Formula, Space group, System, Method, Mean lattice thermal conductivity in r2SCAN at 600 K [W/(m K)], Lattice thermal conductivity in its worst direction at 600 K by the Boltzmann equation in r2SCAN [W/(m K)], Ratio of the best direction's lattice thermal conductivity to the worst's at 600 K by the Boltzmann equation in r2SCAN, "Mean width of the phonons, as a share of their frequency, at 600 K by the Boltzmann equation in r2SCAN [%]", Share of the lattice thermal conductivity that is tunnelling between modes at 600 K by the Boltzmann equation in r2SCAN [%]
cubic Ba2AlNbO6, Fm-3m, temperature: 600, Boltzmann equation in r²SCAN, 4.3, 4.29, 1.00, 4.60, 15.00
orthorhombic LaAlO3, Imma, temperature: 600, Boltzmann equation in r²SCAN, 5.8, 5.37, 1.12, 4.63, 17.47
tetragonal SiO2, I-42d, temperature: 600, Boltzmann equation in r²SCAN, 5.3, 5.11, 1.04, 5.60, 15.00
monazite-type LaVO4, -, temperature: 600, Boltzmann equation in r²SCAN, 1.44, 1.31, 1.23, 6.30, 41.00